- TaIr₄Al₃ (space group P4/mmm, no. 123): r2SCAN shortest Ir–Al bond length 2.57 Å, shortest Ta–Ir bond length 2.82 Å
- KCuBr₂F (space group P2₁/m, no. 11): HSE06 size of the largest magnetic moment inside any copper atomic sphere 0.67 Bohr magnetons, size of the largest magnetic moment inside any bromine atomic sphere 0.10 Bohr magnetons
- BaMg₄Au₂ (space group P4₂/mnm, no. 136): r2SCAN ε″ (interband, 3 eV) 6.8, ε″ (interband, 5 eV) 3.3
- AsP (space group R3̄m, no. 166): r²SCAN+rVV10 per-atom electron population of the occupied As(4s) states 1.8, occupied As 4s band center relative to the Fermi level -11.47 eV, per-atom electron population of the occupied As(4p) states 3.2, occupied As 4p band center relative to the Fermi level -4.61 eV, per-atom electron population of the occupied P(3p) states 3.3, occupied P 3p band center relative to the Fermi level -5.51 eV
- HfRh₂Cu (space group Fm3̄m, no. 225): r2SCAN shortest Hf–Rh bond length 2.68 Å, shortest Rh–Cu bond length 2.68 Å
- SrCa7Mn7TiO24 (space group R3m): r²SCAN+U opposite-spin valence band edge below the VBM 0.05 eV, fully spin-polarised energy range at the bottom of the conduction band 0.00 eV
- Cu₂Au₈Al₃ (space group Cmmm, no. 65): r2SCAN DOS(E_F) 0.30 per eV per atom
- ZrAu₈ (space group I4/mmm, no. 139): r2SCAN enthalpy of formation -0.18 eV per atom
- Mg₃In₂Ga₂ (space group P1̄, no. 2): r2SCAN enthalpy of formation -0.06 eV per atom
- Ho₂ZrS₅ (space group Pnma, no. 62): r2SCAN conduction-band effective mass 0.85 mₑ
- Y₂MnNi₃Ga₄ (space group P4̄m2, no. 115): r2SCAN DOS(E_F) 0.61 per eV per atom
- Sr₂AuZnSn₂ (space group P6̄m2, no. 187): r2SCAN enthalpy of formation -0.69 eV per atom
- Pa2PoO7 (space group R-3m): r²SCAN shifted to the HSE06 gap+SOC refractive index for 589 nm light polarised normal to the c axis 2.47, refractive index along the c axis at 589 nm 2.53
- Pd₄AuZn₃ (space group P4/mmm, no. 123): r2SCAN Re(ε) at 633 nm -5.6, imaginary part of the dielectric function at 633 nm 16
- CaMgIrSn (space group Cmc2₁, no. 36): r2SCAN bulk modulus 69 GPa
- LaTe2O5Br (space group I4/mmm): r²SCAN+rVV10 average QTAIM atomic volume of La 16.7 Å^3, average QTAIM atomic volume of Te 16.1 Å^3, average QTAIM atomic volume of Br 30.9 Å^3, average QTAIM atomic volume of O 11.5 Å^3
- MgNi₂Ga₂ (space group P3̄m1, no. 164): r2SCAN orbital-resolved DOS at E_F for Ni 3d (eV⁻¹ per Ni atom) 0.49, orbital-resolved DOS at E_F for Ga 4s (eV⁻¹ per Ga atom) 0.058, orbital-resolved DOS at E_F for Ga 4p (eV⁻¹ per Ga atom) 0.39
- Zr₆Fe₅Co (space group Immm, no. 71): r2SCAN volume 16.2 Å^3/atom
- Mg₃MnNi₂ (space group Fd3̄m, no. 227): r2SCAN magnetic moment per atom 0.65 Bohr magnetons per atom
- TiTaNb₄ (space group C2/m, no. 12): r2SCAN (ρλ)_max (worst transport axis) 8.14 ×10⁻¹⁶ Ω m²
- Na₃B₅O₉·H₂O (space group Pca2₁, no. 29): r2SCAN per-atom electron population of the occupied H(1s) states 0.4, VBM-referenced center of mass of the occupied H 1s partial DOS -7.18 eV, per-atom electron population of the occupied B(2p) states 1.1, VBM-referenced center of mass of the occupied B 2p partial DOS -5.48 eV, per-atom electron population of the occupied O(2p) states 5.0, VBM-referenced center of mass of the occupied O 2p partial DOS -3.31 eV
- La₂YAu (space group P4mm, no. 99): r2SCAN bare plasma frequency ω_pl 2.96 eV, Fermi velocity v_F (rms) 3.40 ×10⁵ m/s, ρ·λ 20.7 ×10⁻¹⁶ Ω m², minimum plasma energy ħω_p 1.00 eV, max. plasma freq. 3.56 eV, resistivity scaling figure of merit ρλ for the best axis 14.6 ×10⁻¹⁶ Ω m²
- C₁₄H₇ClN₄O₅ (space group P1̄, no. 2): HSE06 calculated band gap 3.24 eV
- Rb₃ICl₂ (space group P3̄m1, no. 164): r²SCAN shifted to the HSE06 gap+SOC refractive index for 589 nm light polarised normal to the c axis 1.64, refractive index along the c axis at 589 nm 1.65